Calculated properties

Compound; Space group; Method; Absorption of a small sphere in water (400 to 700 nm) [μm²/μm³]; Absorption of a small sphere in water (700 to 1350 nm) [μm²/μm³]
ScCoCu; Imma, no. 74; r2SCAN; 16; 4.6